Computed values

At the r2SCAN+rVV10 level, an O atom (in ClH2NOV; bonded to V; accepting 2 H bonds from O) of the adsorbed product of the step O-VOCl2* + NH3 → O-VOCl(NH2)* + HCl (earlier: VOCl3 binds at O-H and loses Cl as HCl) on SiO2(101) (α-cristobalite, single SiOH: 4.9 nm⁻²) (at a coverage of 0.61/nm²) (remark: the product may have lower forms) shows a bond length O-V of 1.60 Å, a shortest hydrogen-bond length from H to its acceptor (accepted from O) of 1.83 Å and a height above the adsorbate-free surface's top heavy atom of 1.3 Å.